1. C12H12N2 [P-1]: r2SCAN+rVV10 cell volume per atom 9 Å³/atom